[DFT (r2SCAN)] CsTaB2O6 (space group Pmn21, orthorhombic): elastic stiffness C44 = 5.4 GPa, elastic stiffness C55 = 97.9 GPa, elastic stiffness C66 = 10.2 GPa
[r²SCAN+U and HSE06] CaMn2SnO6 (space group R3, rhombohedral): elastic stiffness C15 = 9.9 GPa
[r²SCAN+rVV10 and r²SCAN] KLaSiSe4 (space group P21, monoclinic): elastic stiffness C44 = 10.8 GPa, elastic stiffness C55 = 13.8 GPa, elastic stiffness C66 = 12.9 GPa, elastic stiffness C15 = -9.4 GPa, elastic stiffness C25 = 1.0 GPa, elastic stiffness C35 = 1.8 GPa
[r²SCAN+U and HSE06] BaSr2Mn2Si4O14 (space group C2): elastic stiffness C46 = 4.6 GPa